Compound	Symmetry	System	Functional	Remark	Surface energy γ [J m-2]
NaSrScMoO6 (010) surface	Pc, No. 7	-	r²SCAN	-	1.14
Cu3(BO3)2 (101) surface	P-1, No. 2	-	r²SCAN+U+rVV10	may be polar	0.92
TiNbN2 (31-1) surface	C2/m, No. 12	-	r²SCAN	-	1.47
Sc5Pd4Pt5ZnSn4 (121) surface	I-4, No. 82	-	r²SCAN	-	1.31
Cu3S4 (21-30) surface	P63/m, No. 176	-	r²SCAN	perhaps lowered by a distortion	0.04
Zr19Te20 (010) surface	Pm, No. 6	-	r²SCAN	-	1.00
Ba3Ga3Sn2SbO14 (12-31) surface	P321, No. 150	-	r²SCAN	-	1.01
Nb4VS4	I4/m	(100) surface	r²SCAN	-	0.87
Mg5InAl9Te20 (212) surface	P1, No. 1	-	r²SCAN+rVV10	-	0.52
Sc13Ru7IrPt6Si (01-1) surface	P1, No. 1	-	r²SCAN	-	2.01
LaThNiCuSi2 (01-12) surface	P3m1, No. 156	no spin	r²SCAN	-	1.24
Ta3Ir4Al2Sb3 (001) surface	P-42m, No. 111	-	r²SCAN+rVV10	-	2.32
Tl3CdCl5 (113) surface	C2/m, No. 12	-	r²SCAN+rVV10	-	0.27
LaDyAl2O6 (210) surface	Pmn21, No. 31	-	r²SCAN	-	1.58
CsSiF5 (11-2) surface	C2, No. 5	-	r²SCAN+rVV10	perhaps lowered by a distortion	0.14
PaO(BO3)	Pmma, No. 51	(100) surface	r²SCAN+rVV10	-	0.86